{"formula": "Pt2PdAl", "sg": "#127", "case": "Zn_Al defect, 1 of 8 replaced", "xc": "PBEsol", "ΔE_sub [eV]": 1.39}
{"formula": "NiGa4Al", "sg": "#140", "case": "Zn_Ga defect, 1 of 16 replaced", "xc": "TM", "remark": "doubtful", "electronic density of states near the Fermi level (within about 0.4 eV) [states/eV per atom]": 0.283}
{"formula": "ZrP2O6F2", "sg": "P-3m1", "case": "sheet, 2 layers", "xc": "r²SCAN+D3(BJ)", "cleavage energy E_cl [J/m2]": 0.27}
{"formula": "HfNbPt14", "sg": "#65", "xc": "PET-MAD-S 1.6 (machine-learned potential)", "modulus of rigidity (Hill average) [GPa]": 82.49, "modulus of elasticity (Hill average) [GPa]": 219.9, "ω_max(Γ) of the simulation cell [1/cm]": 192.4, "mixing energy relative to HfPt7 and NbPt7 in the I4/mmm structure [meV atom⁻¹]": -2.789, "ν_VRH": 0.333, "polycrystalline P-wave velocity [km s⁻¹]": 4.059}